First-principles data

Q: What does rev-vdW-DF2 give for RuCp adsorbed on Ru(10-15)?
A: The shortest bond from adsorbate Ru to surface Ru is 2.50 Å, the closest C(ads)–Ru(surf) contact is 2.23 Å, the internal Ru-C bond length of the adsorbate is 2.11 Å and the d_max(C-C) within the adsorbate is 1.47 Å.